First-principles data

revPBE run on W2N [P42/mnm], on the lattice of Ti2N finished: DOS within ~0.2 eV of E_F = 0.557 states/eV per atom